First-principles data

formula	system	method	remark	result
a Ge dangling bond (backed by two Si and one Ge) near the interface of SiO2 on relaxed Si0.5Ge0.5(001)	0.5 Å into the Si0.5Ge0.5 from interface 2, total charge 0, reaction: Ge• + NH3 → Ge-NH2 + H	RPBE	one path at one site in one model; the bonds that change differ from those named; the released atom ends up bonded, not free; not checked against measurements	energy of the transition state relative to the neutral dangling bond alone and NH3 in the gas 1.53 eV; energy of the final state relative to the neutral dangling bond alone and NH3 in the gas 1.25 eV
a Ge dangling bond (backed by three Si) near the interface of SiO2 on relaxed Si0.75Ge0.25(001)	0.5 Å into the Si0.75Ge0.25 from interface 2, total charge 0, reaction: Ge• + NH3 → Ge-NH2 + H	HISS	one path at one site in one model; the bonds that change differ from those named; the released atom ends up bonded, not free; an end point may not be fully relaxed; not checked against measurements	energy of the transition state relative to the neutral dangling bond alone and NH3 in the gas 1.92 eV